HSE06 on r2SCAN geometries gives an O atom (bonded to 2 Ga and 2 Zn; 2.87 Å from the defect) at interstitial H (charge -1; as H on metal; nearest metals Ga at 1.7 Å, Zn at 1.8 Å, Zn at 2.1 Å, Zn at 3.3 Å and Ga at 3.7 Å) in low-density a-InGaZnO₄ (ρ = 5.53 g/cm³) (remark: such values missed their lab check; a learned potential made the glass; usually not the lowest form at this charge; includes a lasting rearrangement of the glass) a quadrupole coupling C_Q of ¹⁷O of -3.24 MHz.